Formula	Case	Theory	Remark	Potential energy gain after 168.64 fs [eV]	Potential energy gain after 215.41 fs [eV]
reconstructed a-HfO<sub>2</sub> surface with F	recoil ejection of HfF from the surface, simulated at 0 K in a 1.19 nm² cell, one trajectory: HfF (2 Hf-O and 3 Hf-F bonds to the surface, Hf 1.90 Å below the highest atom) kicked as a whole along the outward normal with 17.19 eV	r²SCAN molecular dynamics	a learned potential made the glass	11.88	12.38